orthorhombic TiNiSi, Sn atom occupying a Si lattice site (SnSi), 1 in 8 by DFT (PBEsol) => substitution energy E_sub 1.97 eV